First-principles data

Compound  Case  Theory  Remark  BE(Hf 4f7/2) relative to E_vac of the surface prior to adsorption (single-line experimental calibration) [eV]
pristine monoclinic HfO2(-111)  surface Hf atom (bonded to 6 O, and to F of the adsorbate; 0.9 Å below the adsorbate-free surface's top heavy atom; one of 3 alike) beside reacted SF4 (split into F3S (on Hf and O) and F (on Hf)), coverage 0.76 per nm²  PBEsol ΔSCF on r2SCAN+rVV10 geometries  its lab check passed, but had no case like this; its calibration, in a metal, may not carry over; other products may be lower; less sure for a transition metal in a compound  21.37